Calculated properties

Task: estimate the r²SCAN result for alpha-Si$_3$N$_4$ ([0001], [11$\bar{2}$0] shear strain component = +4.5%).
Answer: total energy per atom referenced to zero strain 9.061 meV/atom and shear stress 6.194 GPa

Q: What does HSE06 give for CaRu$_2$Zn$_2$B [P4/mmm]?
A: The near-Fermi-level density of states (DOS, window half-width ≈ 0.2 eV) is 0.389 states/eV per atom, the VRH shear modulus G is 52.79 GPa, the Hill-averaged Young's modulus is 137.4 GPa, the elastic stiffness coefficient c$_{11}$ is 300.6 GPa, the elastic stiffness coefficient c$_{12}$ is 46.50 GPa and the elastic stiffness coefficient c$_{13}$ is 51.94 GPa.

Task: estimate the PBEsol result for InBiO4 [P2/c] (+1.5% biaxial strain in the (001) plane) (remark: without LO-TO splitting).
Answer: maximum zone-center phonon frequency (no LO-TO splitting) 622 cm-1

Q: What does PET-OMAD-S (machine-learned potential) give for Zn2SeTe [Pmm2]?
A: The average lattice thermal conductivity at 300 K is 9.078 W m-1 K-1 and the direction-averaged lattice contribution to the thermal conductivity at 300 K with every element isotopically pure is 9.374 W m-1 K-1.

Q: What does PBEsol give for LaAg$_4$Al$_2$ [I4/mmm]?
A: The formation energy per atom is -0.29 eV/atom.

Q: What does MACE-MPA-0 (machine-learned potential) give for MnFe2Co [R-3m]?
A: The VRH shear modulus G is 47.48 GPa, the Hill-averaged Young's modulus is 127.5 GPa, the elastic stiffness coefficient c$_{11}$ is 256.8 GPa, the elastic stiffness coefficient c$_{12}$ is 94.14 GPa, the elastic stiffness coefficient c$_{13}$ is 50.49 GPa and the elastic stiffness coefficient c$_{33}$ is 316.8 GPa.

Q: What does PBEsol give for SrAgPd$_2$Ga [I$\bar{4}$m2]?
A: The electron-phonon resistivity at 300 K is 26.5 μΩ·cm.

Q: What does HSEsol give for YNiB$_2$ [Amm2] (+2.25% axial strain along [100] at fixed cross-section) (remark: without LO-TO splitting)?
A: The maximum zone-center phonon frequency (no LO-TO splitting) is 1027 cm-1.

Q: What does PBEsol give for Ga$_3$Al$_2$Bi$_2$Sb$_3$ [C2]?
A: The computed electronic band gap is 0.00 eV.

Q: What does r²SCAN give for Mg$_2$Hg$_2$S$_3$Se [P3m1] (lattice fixed to that of Mg$_2$Cd$_2$S$_3$Se) (remark: without LO-TO splitting)?
A: The maximum zone-center phonon frequency (no LO-TO splitting) is 364 cm-1.

Task: estimate the PET-MAD-S 1.6 (machine-learned potential) result for PdAl3 [P21/m].
Answer: formation energy per atom -0.41 eV/atom

Q: What does PBEsol+DMFT give for LaFe2C2 [I4/mmm]?
A: The largest persistent d-electron local moment in the paramagnet is 0.192 μB, the largest instantaneous d-shell moment m$_{inst}$ is 1.712 μB and the mass enhancement factor is 1.247.